Computed values

Crystal  Symmetry  Method  Positron lifetime in the perfect crystal [ps]
Re3CoB3  Cmcm  r2SCAN, with the LDA for the positron  89
NaRh5P3  P4/nmm  r2SCAN, with the LDA for the positron  217
VW2CoB3  Cmcm  r2SCAN, with the LDA for the positron  92
ScAl3C3  P6_3/mmc  r2SCAN, with the LDA for the positron  143
FeNiP6  C2/m  two-component LDA  217
Cs2CeCuF6  Fm-3m  r2SCAN, with the LDA for the positron  180